Calculated properties

Q: What does r²SCAN-D4/SMD//B3LYP-D4 give for aqueous acid attack by H$_{3}$O⁺ on cluster-modeled MoO$_{3}$ (MoO$_{2}$(OH)-OMoO$_{2}$OH) with hydrolytic Mo-O bond rupture (no further explicit waters, etchant at 1 mol/L, hydrolysis) (remark: this method missed its lab check; in ωB97M-V/SMD it lies below a neighboring minimum, so is no barrier from that side; includes the metal's uptake of water; the metal may hold too few waters; with so few waters the separated reactants lie too high, so the etchant seems too reactive; forms with a further bridge, which can be much lower, were left out)?
A: The relative Gibbs free energy of the Mo–O cleavage TS at 25 °C (separated reactants = 0) is 44.8 kJ/mol.

Q: What does DLPNO-CCSD(T)/CBS//B3LYP-D4 plus ωB97M-V/SMD solvation give for the aqueous cleavage of the W-O bond of WO2(OH)-OWO2OH (a cluster model of WO3) by OH⁻ (3 further explicit waters, etchant at 1 mol/L, hydrolysis) (remark: this method missed its lab check; the vibrations don't confirm a saddle; includes the metal's uptake of water; the metal may hold too few waters; forms with a further bridge, which can be much lower, were left out)?
A: The relative Gibbs free energy of the W–O cleavage TS at 25 °C (separated reactants = 0) is -70.5 kJ/mol.

Q: What does ωB97M-V/SMD//B3LYP-D4 give for the water-only wet etch step on an oxidized Zr nitride surface (cluster ZrF$_{3}$-NHZr(OH)$_{3}$, Zr-N bond hydrolyzed) (3 further explicit waters, in pure water, hydrolysis) (remark: this method missed its lab check; includes the metal's uptake of water; the metal may hold too few waters; forms with a further bridge, which can be much lower, were left out)?
A: The relative Gibbs free energy of the Zr–N cleavage TS at 25 °C (separated reactants = 0) is -118.4 kJ/mol.

Task: estimate the ωB97M-V/SMD//B3LYP-D4 result for the aqueous-phase hydrolysis of the Al-N linkage by water in the Al(OH)$_{2}$(H$_{2}$O)-NHAl(OH)$_{2}$(H$_{2}$O) cluster representing AlN (3 further explicit waters, in pure water, hydrolysis) (remark: this method missed its lab check; includes the metal's uptake of water; the metal may hold too few waters; forms with a further bridge, which can be much lower, were left out).
Answer: relative Gibbs free energy of the Al–N cleavage TS at 25 °C (separated reactants = 0) 43.1 kJ/mol and free energy of the product complex with respect to the isolated reactants at 25 °C -54.6 kJ/mol

Task: estimate the ωB97M-V/C-PCM//B3LYP-D4 result for Ge–H bond oxidation in GeH(GeH$_{3}$)$_{2}$-H (germanium cluster model) by aqueous Br$_{2}$ (3 further explicit waters, etchant at 1 mol/L, one-step oxidation) (remark: this method missed its lab check; no saddle was found, so a constrained structure stands in for it).
Answer: Gibbs energy at 25 °C of the activated complex (forming Ge···Br and H···Br, breaking Ge···H and Br···Br) minus that of the isolated reactants 41.9 kJ/mol